S migration along the Σ5 (310)[001] symmetric tilt grain boundary in fcc Au | GGA-PBEsol (remark: the same calculation in r2SCAN missed its lab check; may depend on the cell's width) | E_m(S_Au–V_Au) along [1-30] 0.81 eV